With r2SCAN, we obtain for a (20-1) slab of W3Al2Si4 (#5) an electron work function of 4.51 eV.

Calculations on a (111) slab of SrIr2B2 (#70) with r2SCAN yield an electron work function of 2.77 eV.

Calculations on the (0001) surface of Zr2Mn3Ni (R-3m) with r2SCAN yield an electron work function of 3.36 eV.

With r2SCAN+rVV10, we obtain for the (111) surface of LaGeBi (Cmcm) an electron work function of 3.69 eV.